Simulation summary

| formula | system | functional | remark | minimum Sn–Si separation [Å] | minimum Sn–Ti separation [Å] | Bader charge on the tin solute [e] | increase in normal expansion over the pure, solute-free grain boundary [Å] |
|---|---|---|---|---|---|---|---|
| Sn substituting for Ti at the (131) twin boundary in C54 TiSi2 | 2.74 solute atoms per nm², with a the shortest axis and c the longest | r²SCAN | the solute changed the boundary's structure | 2.61 | 2.96 | 0.12 | 0.20 |